Calculated properties

amorphous InGaZnO₄ generated with a cooling rate of 3 K/ps, O atom (neighbours Ga at 1.79 Å (which has 3 O), In at 2.11 Å (5 O), In at 2.29 Å (5 O); 2.33 Å from the defect) at an O vacancy holding one H (charge +1; as H on metal; the missing O was bonded to 2 In, 1 Ga and 1 Zn; nearest metals Ga at 1.6 Å, Zn at 2.0 Å, In at 2.2 Å, In at 2.6 Å and Zn at 3.3 Å) / HSE06 ΔSCF on r²SCAN geometries (remark: not checked against measurements; a learned potential made the glass; without the cell's charged background, about 0.2 eV higher per unit of positive charge) / O 1s core-level shift (CLS) from the mean O binding energy in the pristine film: -0.04 eV
4H-SiC, Cᵢ-P_Si complex, 4H polytype, charge state +1, S = 1, hexagonal Si site, approximately Cs symmetry / HSE06 hybrid DFT / integrated spin density summed over all C sites: 1.65 electrons / integrated spin density summed over all P sites: 0.09 electrons / integrated spin density summed over all Si sites: 0.26 electrons
isolated system of one neutral carbon atom and one neutral tungsten atom, head-on approach along the lowest potential curve found, at the stated c.m. energy / scalar-relativistic LDA (remark: not checked against measurements) / distance of closest approach at 300 eV: 0.637 Å / distance of closest approach at 1000 eV: 0.438 Å / distance of closest approach at 3000 eV: 0.2914 Å
surface reaction NH_ad → H_ad + N_ad on Rh(111) in the presence of 7.9 coadsorbed NH per nm², supercell area of 1.01 nm² / r²SCAN+rVV10//rev-vdW-DF2 (remark: not checked against measurements; the slab's lower magnetic state isn't used) / surface reaction energy ΔE, each adsorbate in its own cell: 0.24 eV
aqueous cleavage of the Si-O bond of Si(CH3)3-OSi(OH)3 (a cluster model of a silylated oxide or low-k film) by water (helped by NH3), direct reaction in 1 M etchant without forming an adduct, 3 extra explicit solvent waters / LC-ωPBE-D3(BJ)/SMD//B3LYP-D4 (remark: this method missed its lab check; the change with temperature is unreliable) / log10 of the pseudo-first-order Eyring rate constant per bond in s⁻¹ at 80 °C and 1 mol/L etchant: -2.2
bare (100) surface of TiN, ordered monolayer of the thiol C11H24S (R-SH → RS* + ½ H2, R = undecyl), areal density 4.48 nm⁻², 2-molecule supercell / r²SCAN+rVV10 on rev-vdW-DF2 geometries (remark: this kind of calculation missed its lab check; such changes were mostly too negative) / work function shift relative to the uncoated surface: 1.09 eV
a 5-layer stack of MoS2 in AbA BcB CaC BcB CbC stacking, sites lettered from the bottom, anions in capitals / DFT-LDA (remark: not checked against measurements; the LDA lacks long-range dispersion) / binding energy per interface between layers: 12.66 meV Å⁻²
Mo₂C (Pbcn, no. 60), Co diffusing by the vacancy mechanism, replacing molybdenum, paired with a molybdenum vacancy, with a < c < b / r2SCAN meta-GGA (remark: not checked against measurements) / vacancy–solute binding energy, positive for attraction: 0.40 eV
polar orthorhombic (Pca21) Hf0.5Zr0.5O2 with Al on 6.25% of the cation sites, Ce on 3.12% of the cation sites and compensating vacancies on 1.56% of the O sites, stress-free, one quasi-random Zr15Hf14Al2CeO63 cell, single domain, axis 1 the long one and 3 along the polarization as counted from fluorite / DFT (PBEsol) (remark: not checked against measurements) / elastic stiffness constant C44: 76 GPa / elastic stiffness constant C55: 63 GPa / elastic stiffness constant C66: 106 GPa
SiF₂ adsorbed on the Mo(321) surface / r²SCAN+rVV10//rev-vdW-DF2 (remark: the same calculation in rev-vdW-DF2 missed its lab check on binding energies) / ΔG of adsorption at 200 °C and a pressure of 10 Pa, harmonic adsorbate model: -2.24 eV / ΔG of adsorption at 300 °C and a pressure of 10 Pa, harmonic adsorbate model: -1.98 eV / ΔG of adsorption at 400 °C and a pressure of 10 Pa, harmonic adsorbate model: -1.73 eV
homogeneous gas reaction Ga(CH₃)₃ + H → Ga(CH₂)(CH₃)₂ + H₂ (abstraction by H) / PW6B95-D3(BJ)//ωB97X-D3(BJ) (remark: the same calculation in ωB97M-V missed its lab check on activation energies) / enthalpy of the doublet transition state relative to the separated reactants at 298 K: 22.6 kJ/mol
amorphous mixed oxide of indium, gallium and zinc in the atomic proportions 2:1:2, Zn atom (neighbours O at 1.93, 1.99 and 2.17 Å; H at 1.60 Å; nearest metal Ga at 2.82 Å; 1.6 Å from the defect) at an O vacancy holding one H (charge -1; as H on metal; the missing O was bonded to 2 In, 1 Ga and 1 Zn; nearest metals Zn at 1.9 Å, In at 2.0 Å, In at 2.5 Å, Ga at 2.6 Å and Zn at 3.2 Å) / r2SCAN meta-GGA (remark: such values missed their lab check; a learned potential made the glass; metals trap two of the electrons, and in HSE06 such forms are almost never as stable as charge +1) / C_Q(⁶⁷Zn): 31.0 MHz / EFG asymmetry parameter η: 0.58
β-Si3N4(10-10) with 4.5 NH2 and 4.5 NH per nm², reaction NH2* + H2S → SH* + NH3 (surface group's replacement), 1.32 nm² cell / RPBE//r²SCAN+rVV10 (remark: not checked against measurements) / transition-state energy relative to an intermediate: 1.05 eV / ΔETS with reactants at infinite separation as reference: 1.05 eV / Eb,rev referenced to the adsorbed products: 0.85 eV / overall energy barrier including desorption (largest rise from any state to a later one): 1.05 eV
gaseous MoO2(OEt)⁻, singlet, anion of: ethoxodioxomolybdenum / ωB97M-V//ωB97X-D3(BJ) / electronic energy difference (triplet minus singlet): 0.28 eV
H-covered Si(110), band of the Ge-H stretch of GeH bonded to Ge and two Si (2 modes per cell) at the reacting site before the step H* + H* → H2(g) (at two bonded surface atoms (Ge-H and Ge-H)), 1.3 nm² cell / DFT (PBEsol) (remark: not checked against measurements) / integrated IR absorption intensity per cell, polarised along the surface normal: 25 km/mol
amorphous HfO₂ with 6.7×10¹⁴ OH/cm², MoO2Cl2 adsorbed on a full inhibitor layer of butanethiol (bound by BuSH + OH* → C4H9S* + H2O; 3.3 per nm²), surface cell area 1.19 nm² / transition-state theory on optB88-vdW//r²SCAN+rVV10 (remark: not checked against measurements; one patch of a glass that a learned potential made; with estimated vibrations) / Arrhenius activation energy Ea,des for desorption of the intact molecule, T = 400 °C: 1.18 eV / base-10 logarithm of the rate constant for desorption of the intact molecule in s⁻¹ at 250 °C: 6.5 / base-10 logarithm of the rate constant for desorption of the intact molecule in s⁻¹ at 400 °C: 9.1 / base-10 logarithm of the rate constant for desorption of the intact molecule in s⁻¹ at 550 °C: 10.7
wet-etch step in which HBr in water breaks the Ga-P bond of the GaP cluster model GaCl₂(H₂O)-PH₂, 3 additional explicit water molecules, 1 M preassociated etchant, incoming ligand binds to the metal first / ωB97M-V/C-PCM//B3LYP-D4 (remark: this method missed its lab check; the change with temperature is unreliable; the metal has fewer neighbors than in many solids, so may react far more easily than its film; the metal may hold too few waters; ωB97M-V's barriers on metals are below measured ones) / log10 of the pseudo-first-order Eyring rate constant per bond in s⁻¹ at 80 °C and 1 mol/L preassociated etchant: 5.6
gas-phase reaction SnMe3(iPr-amd) → SnMe3 + iPr-amd, iPr-amd: N,N'-diisopropylacetamidinato / ωB97M-V//PBE0-D3(BJ) (remark: not checked against measurements) / bond dissociation enthalpy at 298 K: 306.3 kJ/mol / ΔGr at 298 K and 1 bar: 244 kJ/mol / ΔGr at 500 K and 1 bar: 200 kJ/mol / ΔGr at 700 K and 1 bar: 158 kJ/mol
gas-phase ion-pair dissociation e⁻ + TaOCl₂ → TaOCl⁺ + Cl⁻ + e⁻ / ωB97M-V//ωB97X-D3(BJ) (remark: not checked against measurements) / thermodynamic threshold (T = 0 K): 9.64 eV
monoclinic (P21/c) Hf0.5Zr0.5O2 with Mg on 3.12% of the cation sites and compensating vacancies on 1.56% of the O sites, clamped to the polar phase's (111) plane at +3% biaxial strain, in its own lowest orientation, one quasi-random Zr16Hf15MgO63 cell / r²SCAN+rVV10 / mean net Bader charge of Mg: 1.77 e / mean net Bader charge of Hf: 2.72 e / mean net Bader charge of Zr: 2.68 e / mean net Bader charge of O: -1.36 e
aqueous cleavage of the Si-N bond of Si(NH2)3-NH2 (a cluster model of silicon nitride) by water (helped by acetic acid), 3 additional explicit H₂O, etchant at 1 mol L⁻¹, associative reaction path / PBE0-D3(BJ)/SMD//B3LYP-D4 (remark: this method missed its lab check) / G(reactant complex) − G(separated reactants) at 25 °C: -12.0 kJ/mol / G_rel of the 1st TS (forming Si–O bond, 25 °C, zero at separated reactants): 18.5 kJ/mol / Gibbs free energy of the first intermediate (adduct) relative to the separated reactants at 25 °C: -12.6 kJ/mol / G(INT2, adduct) − G(separated reactants) at 25 °C: -16.7 kJ/mol / free energy of adduct intermediate IM3 with respect to the isolated reactants at 25 °C: -23.6 kJ/mol / Gibbs free energy of TS3 (H transfer) relative to the separated reactants at 25 °C: -17.0 kJ/mol
gaseous AlCl2(NEt2)⁺, doublet, cation of: dichloro(diethylamido)aluminium / ωB97X-D3(BJ) / Hirshfeld charge q(Al): 0.57 e / Hirshfeld charge per Cl atom: -0.12 e / Hirshfeld fragment charge q(NEt2): 0.66 e / net Hirshfeld spin population at the Al site: 0.03 / Hirshfeld ρs per Cl atom: 0.01 / Hirshfeld spin population of the diethylamido group: 0.94
NH₃ on Si-terminated MnP-type RhSi(011), axes b < a < c / r²SCAN+rVV10//rev-vdW-DF2 (remark: the same calculation in rev-vdW-DF2 missed its lab check) / ΔE_ads (negative for stable adsorption): -1.31 eV
adsorbate-free Ru(0001), surface Ru atom (bonded to H and 9 Ru; level with the adsorbate-free surface's top heavy atom; one of 2 alike) beside the adsorbed product of the step EtSH → SEt* + H* (EtSH dissociates at a bond to H), surface coverage 0.99 nm⁻² / r²SCAN on r²SCAN+rVV10 geometries (remark: the product may have lower forms) / Bader effective charge of ruthenium in the ground state: 0.01 e / q_Bader(Ru) with the core hole (hole charge included): -0.27 e